Relaxed structures from a DFT study of the aqueous oxidation of the In-As bond of In(OH)2(H2O)-AsH2 (a cluster model of InAs) by H2O2 with H3O⁺; 3 further explicit waters, its parts already together, multistep oxidation

They can include metastable forms and fragments. Learned potentials proposed many of the starting structures.

An intermediate (1 As, 17 H, 1 In and 9 O atoms, charge +1, singlet), relaxed in B3LYP-D4 in a continuum of water:
28
pbc="F F F"
O 1.578 0.743 -0.755
In -0.564 0.054 -0.418
O -0.915 0.004 -2.473
O 0.003 -2.157 -0.484
As -0.388 0.113 2.223
O 1.079 -0.555 2.848
O 1.504 -2.808 1.572
O -2.843 -0.457 -0.26
O -1.181 2.549 -3.098
O -1.257 2.262 -0.447
O 3.053 0.36 1.382
H 2.005 0.307 -1.51
H -0.207 -0.48 -2.924
H 0.47 -2.399 -1.3
H 0.59 -2.455 0.282
H -1.524 -0.611 2.908
H -0.517 1.503 2.801
H -3.083 -0.937 0.55
H 1.138 -3.546 2.082
H 2.187 0.606 0.04
H 1.345 -1.981 2.132
H -3.154 -1.014 -0.994
H -1.086 1.552 -3.019
H -2.033 2.699 -3.534
H -0.646 2.851 0.025
H -1.263 2.565 -1.399
H 3.383 1.19 1.758
H 2.328 0.043 2.011

An intermediate (1 As, 17 H, 1 In and 9 O atoms, charge +1, singlet), relaxed in B3LYP-D4 in a continuum of water:
28
pbc="F F F"
O 0.073 -2.043 -0.879
In -0.179 -0.112 0.356
O 0.123 0.891 -1.488
O -2.408 -0.173 -0.115
As 2.547 -0.062 0.96
O 3.6 -0.597 -0.403
O -1.399 0.852 3.673
O 1.849 -0.818 -2.498
O -0.543 1.902 1.382
O -0.701 -1.161 2.092
O -2.254 0.644 -2.647
H 0.419 -2.782 -0.351
H 0.446 1.79 -1.324
H -2.547 0.084 -1.07
H -2.67 1.498 -2.837
H 3.1 -0.943 2.053
H 3.217 1.241 1.331
H 1.242 -0.047 -2.286
H 3.04 -0.687 -1.214
H 0.754 -1.856 -1.575
H -2.356 0.841 3.823
H 2.005 -0.814 -3.453
H -0.944 1.701 2.277
H -1.183 2.461 0.913
H 0.084 -1.611 2.439
H -1.191 -0.001 3.186
H -2.799 -1.054 -0.003
H -1.326 0.856 -2.34

An intermediate (1 As, 17 H, 1 In and 9 O atoms, charge +1, singlet), relaxed in B3LYP-D4 in a continuum of water:
28
pbc="F F F"
O 1.821 -1.584 0.574
In -0.008 -0.359 -0.014
O -0.263 -1.679 -1.627
O 1.347 0.866 -1.432
As -2.223 1.178 -0.723
O -2.279 1.577 -2.48
O -1.25 -1.682 1.373
O 3.031 0.243 2.099
O -0.206 0.129 -3.517
O 0.507 0.897 1.607
O -0.731 -0.344 3.611
H 2.315 -1.929 -0.187
H -1.111 -2.138 -1.529
H 3.661 0.822 1.643
H 2.136 0.67 1.973
H -2.412 2.563 -0.152
H -3.62 0.638 -0.521
H 1.368 1.812 -1.214
H -0.931 -2.599 1.405
H 2.453 -1.012 1.094
H -1.16 -1.319 2.301
H 0.949 0.798 -2.336
H -0.047 -0.166 -4.425
H -0.279 -0.693 -2.936
H 0.226 1.807 1.426
H -1.472 0.172 3.963
H -0.263 0.259 2.964
H -1.559 1.075 -2.939

The reactants' complex (1 As, 17 H, 1 In and 9 O atoms, charge +1, singlet), relaxed in B3LYP-D4 in a continuum of water:
28
pbc="F F F"
O -1.372 0.722 -1.869
In 0.112 1.415 -0.151
O -0.75 -0.189 0.925
O 1.505 -0.217 -1.024
As 1.041 3.636 -1.105
O 1.182 -1.45 2.072
O 1.858 -2.018 0.93
O -1.727 2.639 0.923
O -1.617 -1.867 -0.891
O 0.167 -3.804 -0.058
O 1.775 1.33 1.64
H -0.989 0.844 -2.753
H -1.396 0.12 1.577
H 2.355 0.156 -1.307
H 1.72 -0.899 -0.328
H -0.053 3.698 -2.17
H 1.998 2.895 -2.036
H -1.906 3.472 0.456
H 1.248 -2.762 0.635
H 0.368 -0.992 1.653
H 1.556 1.908 2.389
H -2.576 2.168 0.934
H -1.523 -0.249 -1.766
H -2.542 -2.125 -0.759
H -0.276 -4.376 0.588
H -0.537 -3.195 -0.393
H 1.76 0.417 2
H -1.38 -1.278 -0.11
